{"formula": "amorphous HfO2 surface with OH groups at a density of 6.7 nm⁻², following the adsorption step Ru(DMBD)(CO)3 → Ru(DMBD)(CO)2* + CO", "case": "reaction Ru(dmbd)(CO)2* + H2 → Ru(dmbd)(CO)(H2)* + CO, 1.19 nm² supercell", "xc": "r²SCAN+rVV10", "remark": "not checked against measurements; one patch of a glass that a learned potential made; the precursor's own reaction is doubtful", "by-product desorption energy [eV]": 0.27}